{"compound": "aniline adsorbed on hydroxylated monoclinic HfO2(001), with 7.6 bridging OH per nm²", "system": "coverage 0.95 per nm², intact", "method": "r2SCAN+rVV10", "shortest N-Hf bond length between adsorbate and surface [angstrom]": 2.43, "shortest H···O hydrogen-bond distance (adsorbate N-H donor) [angstrom]": 2.15, "largest-magnitude change in C-N bond length on adsorption (signed) [angstrom]": 0.031, "largest-magnitude change in N-H bond length on adsorption (signed) [angstrom]": 0.014}
{"compound": "adsorbed NH₃ on Hf/N-terminated HfN(100)", "method": "rev-vdW-DF2", "remark": "the program warned about an electronic state", "minimum adsorbate–surface N–Hf distance [angstrom]": 2.39, "intra-adsorbate N–H bond length [angstrom]": 1.03}